At the r²SCAN+rVV10 level, SrKPTe4 (space group P2_1/m, monoclinic) shows an average volume of potassium atoms by Bader partitioning of 23.1 Å³, an average volume of strontium atoms by Bader partitioning of 20.9 Å³, an average volume of phosphorus atoms by Bader partitioning of 19.6 Å³ and an average volume of tellurium atoms by Bader partitioning of 47.4 Å³.